First-principles data

At the DFT-r2SCAN level, Cu3GeO2(PO4)2 (space group No. 11) shows an avg. on-site spring constant k of Cu of 201 N/m, an avg. on-site spring constant k of Ge of 580 N/m, an avg. on-site spring constant k of P of 973 N/m and an avg. on-site spring constant k of O of 338 N/m.
According to HSE06+SOC, holes in CdSnAsP (space group I212121) has a S at carrier concentration 1e+18 cm⁻³ and T = 600 K of 566 μV K⁻¹, a S at carrier concentration 1e+19 cm⁻³ and T = 600 K of 372 μV K⁻¹, a S at carrier concentration 1e+20 cm⁻³ and T = 600 K of 199 μV K⁻¹ and a S at carrier concentration 1e+21 cm⁻³ and T = 600 K of 82 μV K⁻¹.
At the r²SCAN+SOC level, Sr2PtTiO6 (space group No. 87) (remark: The undoped crystal's own electrons and holes change the coefficient by 10 μV/K or more up to 10¹⁸ per cm³ at 900 K, and the second set's often at heavier doping and lower temperature too. Those values hang on the gap, and on giving electrons and holes the same relaxation time. r2SCAN usually makes a gap too narrow. HSE06 gives these bands a gap of 2.48 eV) shows a σ/τ (undoped, 600 K) of 0.00011 ×10¹⁸ per Ω m s and a σ/τ (undoped, 900 K) of 0.012 ×10¹⁸ per Ω m s.
According to HSE06+SOC, holes in α-PtO2 (space group P-3m1) has a S at carrier concentration 1e+18 cm⁻³ and T = 900 K of 846 μV K⁻¹, a S at carrier concentration 1e+19 cm⁻³ and T = 900 K of 647 μV K⁻¹, a S at carrier concentration 1e+20 cm⁻³ and T = 900 K of 449 μV K⁻¹ and a S at carrier concentration 1e+21 cm⁻³ and T = 900 K of 251 μV K⁻¹.
At the DFT-r2SCAN level, LaYZn2As2O2 (space group No. 99) (at a temperature of 600 K) shows a κ-weighted median phonon group velocity for transport along the most conductive direction of 1.9 km s⁻¹ and a median phonon lifetime (heat-carrying modes, κ_max direction) of 2.8 ps.
According to r²SCAN+rVV10, Te2SO7 (space group Pmn21) (at 300 K) has a κL,a of 1.6 W/(m·K), a κph ∥ b of 1.5 W/(m·K) and a lattice part of the thermal conductivity along c of 2.1 W/(m·K).
According to HSE06+SOC, holes in Ba3Sc2O6 (space group No. 139) has a S at carrier concentration 1e+18 cm⁻³ and T = 900 K of 750 μV K⁻¹, a S at carrier concentration 1e+19 cm⁻³ and T = 900 K of 552 μV K⁻¹, a S at carrier concentration 1e+20 cm⁻³ and T = 900 K of 356 μV K⁻¹ and a S at carrier concentration 1e+21 cm⁻³ and T = 900 K of 175 μV K⁻¹.
At the HSE06+SOC level, holes in CuNbO3 (space group No. 12) (remark: The holes are so heavy that they may hop rather than move in bands, which the calculation assumes) shows a S at carrier concentration 1e+18 cm⁻³ and T = 300 K of 787 μV K⁻¹, a S at carrier concentration 1e+19 cm⁻³ and T = 300 K of 588 μV K⁻¹, a S at carrier concentration 1e+20 cm⁻³ and T = 300 K of 390 μV K⁻¹ and a S at carrier concentration 1e+21 cm⁻³ and T = 300 K of 188 μV K⁻¹.
At the r²SCAN+U+rVV10 level, FeBr3 (space group R-3) shows a nearest-neighbour Fe–Br distance of 2.55 Å.
According to r²SCAN+SOC, electrons in Na2Au (space group I4/mcm) (remark: The undoped crystal's own electrons and holes change the coefficient by 10 μV/K or more up to 10²¹ per cm³ at 300 K, up to 10²¹ at 600 K and up to 10²¹ at 900 K, and the second set's often at heavier doping and lower temperature too. Those values hang on the overlap, and on giving electrons and holes the same relaxation time. r2SCAN can close a real gap) has a S at carrier concentration 1e+18 cm⁻³ and T = 900 K of -5 μV K⁻¹, a S at carrier concentration 1e+19 cm⁻³ and T = 900 K of -5 μV K⁻¹, a S at carrier concentration 1e+20 cm⁻³ and T = 900 K of -5 μV K⁻¹ and a S at carrier concentration 1e+21 cm⁻³ and T = 900 K of -4 μV K⁻¹.
According to DFT-r2SCAN, Ti3GeO (space group Cmcm) has a Tc using a Morel–Anderson pseudopotential μ* of 0.10 of 2.0 K and a Tc using a Morel–Anderson pseudopotential μ* of 0.16 of 0.41 K.
According to DFT-r2SCAN, ScRhTe (space group No. 216) has a Sc phonon band center of 216 cm⁻¹, a Rh phonon band center of 140 cm⁻¹ and a Te phonon band center of 140 cm⁻¹.
At the HSE06+SOC level, electrons in RbAuI3 (space group No. 12) shows a S at carrier concentration 1e+18 cm⁻³ and T = 900 K of -350 μV K⁻¹, a S at carrier concentration 1e+19 cm⁻³ and T = 900 K of -366 μV K⁻¹, a S at carrier concentration 1e+20 cm⁻³ and T = 900 K of -179 μV K⁻¹ and a S at carrier concentration 1e+21 cm⁻³ and T = 900 K of -51 μV K⁻¹.
At the r²SCAN+SOC level, electrons in SrB2S4 (space group R-3) shows a maximum power factor divided by relaxation time at 300 K of 17 ×10¹⁰ W/(m K² s), a maximum power factor divided by relaxation time at 600 K of 25 ×10¹⁰ W/(m K² s) and a maximum power factor divided by relaxation time at 900 K of 26 ×10¹⁰ W/(m K² s).
According to r²SCAN+rVV10, RbBa4Sb3O (space group No. 140) has a F_vib including zero-point energy at 50 K of 18 meV/atom, a F_vib including zero-point energy at 100 K of 10 meV/atom, a F_vib including zero-point energy at 200 K of -21 meV/atom, a F_vib including zero-point energy at 298 K of -64 meV/atom, a F_vib including zero-point energy at 600 K of -239 meV/atom and a F_vib including zero-point energy at 1000 K of -531 meV/atom.
At the DFT-r2SCAN level, SrMn2As2 (space group No. 139) (at a temperature of 300 K) shows a κL,a of 4.0 W/(m·K), a κph ∥ b of 4.0 W/(m·K) and a lattice part of the thermal conductivity along c of 1.8 W/(m·K).